| Formula | Space group | Functional | Theoretical band gap [eV] | experimental value |
|---|---|---|---|---|
| ordered In0.5Al0.5N | R3m | HSE06@PBE | 1.91 | In0.5Al0.5N (alloy, wurtzite, P63mc): optical gap = 2.56 eV (film, sputtered on sapphire, degenerate n-type 10^20-10^21 cm-3, Burstein-Moss shifted) |